Simulation summary

Task: estimate the DFT (PBEsol) result for the (110) surface of Mg2SeTe (space group I-42d) (8.8 Å film).
Answer: electron affinity 3.47 eV